| Compound | Space group | System | Theory | Result |
|---|---|---|---|---|
| Na2AgTlF6 | R3 | at 7.5 GPa | HSE06 hybrid DFT | volumetric change -14.12 % |
| MoH$_3$F$_3$ | R3m | under 8 GPa | HSE06+D3 | computed band gap 4.3 eV |